Computed values

| Formula | Space group | Case | Theory | Remark | Result |
|---|---|---|---|---|---|
| CaAlO4B | Ccc2 | - | r²SCAN | - | E_f -3.14 eV/atom |
| Zr2Nb2Rh intermetallic | I4/mmm | (103) face | r²SCAN | - | surface energy per unit area 1.99 J m⁻² |
| Ni7VO16 | P-3m1 | - | r2SCAN+U+rVV10 | - | atomic volume 9.8 Å3/atom |
| tin sulfide (Sn5S7) | C2/m | - | r2SCAN+rVV10 | - | B0 39 GPa |
| La4Co2Sn5 intermetallic | Amm2 | (001) face | r²SCAN | - | non-dissociative H2O adsorption energy with the r2SCAN functional -0.69 eV |
| Th6Mn23-type Fe23Zr6 | Fm-3m | - | r²SCAN | - | net magnetization 1.74 μB per atom |
| K2Mg3SiP4 | C222 | - | the study of doping limits (r2SCAN, against HSE06's band edges) | - | n-type Fermi-level limit below EC 0.619 eV; p-type pinning level E_pin − E_VBM 0.48 eV |
| magnesium mercury cadmium selenide (Mg8Hg3CdSe12) | P1 | - | HSEsol | - | atomic volume 26.6 Å3/atom |
| yttrium scandium antimonide (Y3Sc2Sb3) | P63/mcm | - | r²SCAN | - | largest site-resolved magnetic moment 0.43 Bohr magnetons; μ_0M_s 0.09 T; abs((N_↑ − N_↓)/(N_↑ + N_↓)) at EF 0.00 %; energy by which FM order is favored over the best competing order 4 meV per magnetic atom |
| ZnFeCrO4 | Imma | - | r2SCAN+rVV10 | the magnetic order is undecided | largest site-resolved magnetic moment 3.91 Bohr magnetons; μ_0M_s 0.32 T; energy by which FM order is favored over the best competing order -65 meV per magnetic atom |
| Rb3Ta(O2)4 (rubidium tetraperoxotantalate) | I-42m | (301) face | r²SCAN | may be polar | surface energy per unit area 0.39 J m⁻² |
| ZrBr (zirconium monobromide) | R-3m | - | r2SCAN+D4 | - | mass density 5.57 g/cc; energy above the convex hull of competing phases -47 meV atom⁻¹; density of states at the Fermi level 0.15 per eV per atom |